Computed values

Calculations on WCu₃As₂ in P4̄m2, tetragonal (at the lattice parameters of CrCu₃As₂) with r²SCAN yield a lowest zone-centre optic mode frequency (negative when imaginary) of 65.12 cm-1.
With GGA-PBEsol, we obtain for NbW3 in Pm-3n an electronic DOS in a window of about ±0.4 eV centered on the Fermi energy of 0.709 states/eV per atom, a highest phonon frequency at q = 0 for the cell used in the calculation of 251.6 cm-1 and an alloy formation energy referenced to the Pm3̄n phases of tungsten and niobium of 71.67 meV/atom.
Calculations on InSrAs in P3m1, trigonal with r²SCAN yield a lowest zone-centre optic mode frequency (negative when imaginary) of 102.6 cm-1, a lattice thermal conductivity (κxx + κyy + κzz)/3 at 300 K of 3.772 W/(m K), a κL perpendicular to c at 300 K of 4.036 W/(m K), a lattice thermal conductivity in the c direction at 300 K of 3.245 W/(m K) and a mean κ_lat of the monoisotopic crystal at T = 300 K of 3.777 W/(m K).
Calculations on AlPdCaSi₂ in I4̄m2, tetragonal (under biaxial strain of +3.6% in the (100) plane) with SevenNet-l3i5 (machine-learned potential) yield a lowest zone-centre optic mode frequency (negative when imaginary) of -49.77 cm-1.
With r²SCAN, we obtain for PdNi in R3̄m, rhombohedral (at the lattice parameters of NiCu) a ⟨dNN⟩ of 2.397 angstrom and an average of the 12 shortest interatomic distances from the Pd site of 2.542 angstrom.
With r²SCAN, we obtain for Cd₄MgO₅ in I4̄, tetragonal (uniaxial strain ∥ [001]: -2.25%, transverse dimensions constant) a lowest zone-centre optic mode frequency (negative when imaginary) of 76.99 cm-1.
Calculations on Ca₂O₂BrCl₂ in C2/m, monoclinic with r2SCAN+rVV10 yield an electronic DOS in a window of about ±0.4 eV centered on the Fermi energy of 0.337 states/eV per atom.
With PBEsol+SOC, we obtain for RhV in Pm3̄m, cubic an electronic DOS in a window of about ±0.2 eV centered on the Fermi energy of 1.554 states/eV per atom, a highest spin moment of any atom of 1.187 Bohr magnetons and a maximum absolute site-resolved orbital moment m_orb of 0.005 Bohr magnetons.
Calculations on Na3Ag2AuF6 in C2/m (+1.6% biaxial strain in the (001) plane) with HSE yield a calculated minimum vertical band gap of 3.511 eV.
With TM, we obtain for MgAlIn2 in I-4m2 (+1.5% biaxial strain in the (001) plane) an electronic DOS in a window of about ±0.2 eV centered on the Fermi energy of 0.406 states/eV per atom, a Fermi-surface average of vF of 12.13 10⁵ m/s and a mean biaxial stress (tension positive) of 0.836 GPa.
With TM, we obtain for Al3GaP2Sb2 in Pm a volume per atom of 24.1 Å³/atom.
With r2SCAN+SOC, we obtain for ZnRhTi in C2/c, monoclinic a volume per atom of 14.4 Å³/atom.
Calculations on β-silicon nitride (-1% uniaxial strain parallel to [0001]) with HSE yield a calculated VBM–CBM gap of 6.02 eV. In experiments on unstrained Si3N4 (amorphous), the band gap is 5.0 eV (298 K).
Calculations on Sn₂MoHfS₈ in C2/m, monoclinic with MACE-MPA-0 (machine-learned potential) yield a volume per atom of 23.0 Å³/atom.
Calculations on Hg3SeTe2 in Pmm2 with r²SCAN (remark: without LO-TO splitting) yield a highest phonon wavenumber at q = 0 (without LO–TO splitting) of 162 cm-1.
With r²SCAN, we obtain for Cd₂Pt₃ in P3̄m1, trigonal a calculated density of 16.17 g/cm^3, an a of 2.894 angstrom and an average of the 12 shortest interatomic distances from the Cd site of 2.864 angstrom.